Calculated properties

According to PBE0-D3(BJ)/SMD//B3LYP-D4 with no outer waters, the aqueous conversion of [Ru(C2H4NO2)(H2O)4]⁺ (octahedral, singlet, ligand bound by 1 amine N and 1 carboxyl O) to [Ru(C2H4NO2)(H2O)5]⁺ (octahedral, singlet, ligand bound by 1 amine N) (balanced by liquid water; ligand, in any protonation state: glycinate) (remark: not checked against measurements) has a standard ΔG at 25 °C of 36.9 kJ/mol.

At the ωB97M-V/SMD//B3LYP-D4 with no outer waters level, the aqueous conversion of [Zr(CO3)(OH)2(H2O)3] (pentagonal bipyramidal, singlet, ligand bound by 2 O) to [Zr(HCO3)(OH)3(H2O)2] (octahedral, singlet, ligand bound by 1 O, protonated at O) (balanced by liquid water; ligand, in any protonation state: carbonate) (remark: not checked against measurements) shows a standard ΔG at 25 °C of 5.2 kJ/mol.

According to PBE0-D3(BJ)/SMD//B3LYP-D4 with no outer waters, the aqueous conversion of [Ni(NH2O)(H2O)5]⁺ (octahedral, triplet, ligand bound by 1 amine N) to [Ni(NH2O)(H2O)4]⁺ (octahedral, triplet, ligand bound by 1 O on N and 1 amine N) (balanced by liquid water; ligand, in any protonation state: hydroxylamine) (remark: not checked against measurements) has a standard ΔG at 25 °C of 4.1 kJ/mol.

At the r2SCAN-D4/SMD//B3LYP-D4 with no outer waters level, the aqueous conversion of [WO2(C2H4NO2)(C2H5NO2)(OH)] (distorted octahedral, singlet, ligand bound by 1 amine N and 2 carboxyl O, protonated at amine N) to [WO2(C2H4NO2)(C2H5NO2)(OH)(H2O)] (octahedral, singlet, ligand bound by 2 carboxyl O, protonated at amine N) (balanced by liquid water; ligand, in any protonation state: glycinate) (remark: not checked against measurements) shows a standard ΔG at 25 °C of 23.9 kJ/mol.